[DFT-r2SCAN] ZrAgIn2 (P4/mmm): mass per unit volume = 8.57 g/cm³, decomposition energy (negative if stable) = -13 meV atom⁻¹, cohesive energy (E_coh) = 3.65 eV/atom, DOS at the Fermi level = 0.35 per eV per atom